## chlorine-passivated silicon (001) 2×1 surface at +3.0% strain parallel to the surface, reaction GeH4(g) + Cl* → H* + GeH3Cl(g) (exchange with a surface group; the two bonds swap partners) at a surface Si atom, 2.51 nm² cell
transition-state theory on rev-vdW-DF2//r²SCAN+rVV10 results
remark: not checked against measurements
log rate (base 10, s⁻¹ per free site) with the gas at 1 Torr as the initial state, at 400 °C: -6.9
log rate (base 10, s⁻¹ per free site) with the gas at 1 Torr as the initial state, at 600 °C: -4.5
log rate (base 10, s⁻¹ per free site) with the gas at 1 Torr as the initial state, at 800 °C: -3.0
log rate (base 10, s⁻¹ per free site) with the gas at 1 Torr as the initial state, at 1000 °C: -1.9